Computed values

GeSiC2 in P-4m2, at 10 GPa by HSE → calculated energy gap 2.3 eV
PtAu₅ in Cmmm by HISS → calculated energy gap 0.0 eV
Na3NbS2Se2 in Fmm2 by HSE → calculated energy gap 2.3 eV
Cu3Zn in P4/mmm by HSE12 → calculated energy gap 0.0 eV
ordered Ba₀.₇₅Ca₀.₂₅ in Fm3̄m by MS2 → calculated energy gap 0.0 eV
BaTiP₂ in C2/m by GGA-PBEsol → calculated energy gap 0.0 eV
Ga₃Al₂N₄P in Cm, (010)-plane biaxial strain: -1% by HISS → calculated energy gap 2.1 eV
Ag₃Au₂Zn in P4/mmm by LAK → calculated energy gap 0.0 eV
PdSeO₄ in C2/c, keeping the PdSO₄ lattice by GGA-PBEsol → calculated energy gap 1.4 eV
Pt₃CdAg in P2/m by vdW-DF3-opt2 → calculated energy gap 0.0 eV
PdTeIBr in P2₁/m by GGA-PBEsol (remark: doubtful: the gap is so narrow that the bands may be crossed or inverted) → calculated energy gap 0.0 eV
HgGaS₂ in I4/mcm by HSE → calculated energy gap 0.0 eV
AuGeAs₂ in C2/m, (100)-plane biaxial strain: +3% by TM → calculated energy gap 0.0 eV
Ti₄CoCuAl₄ in Amm2 by HSE → calculated energy gap 0.0 eV
HfO2 in Pca21, -3% uniaxial strain along [010] by DD-RSH-CAM → calculated energy gap 7.0 eV; vs measured: unstrained HfO2 (monoclinic, P21/c): band gap = 5.8 eV
SrTeSO₆ in R3 by DD-r2SCANH → calculated energy gap 6.9 eV